Calculated properties

We ran RPBE at r²SCAN's lattice on a Ge substitutional adjacent to a F interstitial defect in silicon (Si) (charge +1, C1 but nearly Cs symmetry) and found that its mean bond length d_F–Si from the defect F to its 2 nearest Si atoms (64-atom host supercell, 1×1×1 k-mesh) is 1.779 Å.